Calculated properties

Calculations on Pr2Ni17 [P63/mmc] with r2SCAN (remark: 4f moments left out) yield a largest site-resolved magnetic moment of 0.66 Bohr magnetons, a J_s of 0.44 T, an absolute spin polarisation at the Fermi level of 66 % and an energy of the lowest non-ferromagnetic order relative to the ferromagnetic state of 19 meV per magnetic atom.

Calculations on BaPbTe2 [R-3m] with r2SCAN+rVV10 yield a net magnetic moment μ of 0.00 Bohr magnetons per atom.

Calculations on CaNb2O4 [Cmm2] with r2SCAN yield a bulk elastic modulus of 167 GPa.

With r2SCAN, we obtain for BaScZr2N4 [R-3m] a ⟨γ⟩_Wulff of 0.94 J m⁻², a percentage area of the main crystallographic form in the equilibrium habit of 55 %, a degree of flatness of the equilibrium particle shape of 1.62, a crystal elongation from the Wulff construction of 1, a Wulff shape sphericity Ψ of 0.83 and a formation energy E_f of 5 nm NPs of -1.637 eV atom⁻¹.

Calculations on ScClF₂ [C2/m] with HSE06+D3 yield a net magnetic moment μ of 0.00 Bohr magnetons per atom.

With r2SCAN, we obtain for the (010) face of Sc₃Ni₂Si₃ [Cmcm] (nonmagnetic calculation) a specific surface energy of 1.31 J m⁻².

With r2SCAN, we obtain for the (001) surface of Co2NiGe3 [Cmmm] (slab: large) a hydrogen adsorption energy calculated with the r²SCAN functional of -0.83 eV, a chlorine adsorption energy calculated with the r²SCAN functional of -1.13 eV and a r²SCAN adsorption energy difference ΔE_H* − ΔE_Cl* of 0.30 eV.

With r2SCAN, we obtain for ScTiW₂ [Fm-3m] an E_form of 0.45 eV atom⁻¹.

With r2SCAN+rVV10, we obtain for CsInB₂N₂ [C2] a crystal elongation from the Wulff construction of 1.02, a degree of flatness of the equilibrium particle shape of 10.29, a percentage area of the main crystallographic form in the equilibrium habit of 83 %, a ⟨γ⟩_Wulff of 0.24 J m⁻² and a Wulff shape sphericity Ψ of 0.43.

Calculations on double perovskite La₂MgMnO₆ with r2SCAN+U yield an E_form of -3.20 eV atom⁻¹.

With r2SCAN, we obtain for FePt₂Zn [P4/mmm] a bulk elastic modulus of 207 GPa.

Calculations on PbBi₂S₄ [R-3m] with r2SCAN+rVV10 yield an E_form of -0.49 eV atom⁻¹.

Calculations on K₂W₄O₁₃ [P-3] with r2SCAN+rVV10 yield a net magnetic moment μ of 0.00 Bohr magnetons per atom.

With r2SCAN, we obtain for V6ReTc [I4/mmm] a volume per atom of 13.4 Å³ per atom.

With r2SCAN, we obtain for KSnF3 [P213] a crystallographic density D_x of 3.33 g/cm3, a ΔE vs. competing phases of 86 meV atom⁻¹ and an E_coh per atom of 3.97 eV atom⁻¹.

Calculations on Li6InN3 [Pnma] with r2SCAN yield a volume per atom of 9.7 Å³ per atom.

With r2SCAN+rVV10, we obtain for MgAl₂Sb₂Te [Imm2] a bulk elastic modulus of 49 GPa.

Calculations on TaO₂F [Imma] with r2SCAN+rVV10 yield a net magnetic moment μ of 0.00 Bohr magnetons per atom.

Calculations on the (001) face of Ti₆MnCu₄Cd₂ [I4/mmm] (nonmagnetic calculation) with r2SCAN yield a work function of 4.19 eV.

With r2SCAN, we obtain for Fe₁₄Pd₄₄BeB [Pm] a largest site-resolved magnetic moment of 3.57 Bohr magnetons, a J_s of 0.83 T, an absolute spin polarisation at the Fermi level of 36 % and an energy of the lowest non-ferromagnetic order relative to the ferromagnetic state of 16 meV per magnetic atom.

With PBEsol, we obtain for La₂Au [Pnma] an E_form of -0.54 eV atom⁻¹.

Calculations on LiSiC [P-3m1] with r2SCAN yield an E_form of -0.14 eV atom⁻¹.

Calculations on Ta₂MoSi₆ [C222] with r2SCAN+rVV10 yield a G of 161 GPa and a modulus of elasticity in tension of 383 GPa.

With r2SCAN, we obtain for La₂TiWO₇Cl₂ [P4₂/m] a volume per atom of 16.5 Å³ per atom.

Calculations on Ba3La2Sc5O13 [P4/mmm] with r2SCAN yield a net magnetic moment μ of 0.00 Bohr magnetons per atom.

Calculations on Ta₃WNi₂N [Fd-3m] with PBEsol yield an E_form of -0.65 eV atom⁻¹.

With HSE06, we obtain for BiHf₇Zr₈O₃₂ [P-42m] a theoretical E_g of 1.75 eV.

Calculations on P on Se's site in Be3Se2S [Cmc21] with the study of a defect (r2SCAN+rVV10, along one configuration coordinate) yield a full width at half-maximum (FWHM) of the defect-related PL band at 300 K of 0.44 eV and a Huang–Rhys parameter S of the defect center of 7.7.

Calculations on the (010) face of HfNTe [P2/c] with r2SCAN yield a specific surface energy of 0.03 J m⁻².

Calculations on KLaNi₄Si₄ [P4/mmm] with r2SCAN yield a net magnetic moment μ of 0.00 Bohr magnetons per atom.

Experimentally, AgBr (Fm-3m) has a formation enthalpy of -100.4 kJ/mol (298.15 K). Calculations on AgBr [Cmcm] with rev-vdW-DF2 yield an E_form of -0.28 eV atom⁻¹.

With r2SCAN, we obtain for the (10-14) face of LiYTe₂ [R-3m] a specific surface energy of 0.34 J m⁻².